ωB97M(2)//PBE0-D3(BJ) run on gas-phase reaction Mo(iPr-amd)3 + H2 → MoH(iPr-amd)2 + HiPr-amd, iPr-amd: N,N'-diisopropylacetamidinato (remark: not checked against measurements) finished: ΔrH(298 K) = 183.2 kJ mol⁻¹